Compound, Symmetry, Functional, Result
Rb2GeOSeS, C2/m, hybrid DFT (HSE06), computed band gap 3.62 eV
FrBiS2O8, R-3, r2SCAN shifted to the HSE06 gap + SOC, onset of direct absorption at 1 per μm 4.67 eV; computed onset above band gap 0.01 eV; onset of direct absorption at 10 per μm 4.67 eV; direct absorption at 589 nm 0.00 per μm; efficiency of an ideal solar cell 0.5 μm thick by direct absorption 0.0 %